According to r2SCAN meta-GGA, a (100)-oriented tetragonal SrCu3O4 surface (P4/mmm, tetragonal) (a half layer of SrCu termination above 2 O) has a work function of 2.39 eV.

At the r2SCAN meta-GGA level, a (111)-oriented orthorhombic Ba3Ge5 surface (Cmcm, orthorhombic) (Ba termination above Ba and BaGe2) shows a work function of 1.96 eV.

According to r2SCAN meta-GGA, a (10-10)-oriented hexagonal Y3Mg3PtZn2 surface (P-62m, hexagonal) (Y termination above Zn) has a work function of 3.05 eV.

According to r2SCAN meta-GGA, a (001)-oriented orthorhombic Zr2ZnN surface (Cmcm, orthorhombic) (Zr2ZnN termination above Zr2ZnN) has a work function of 3.44 eV.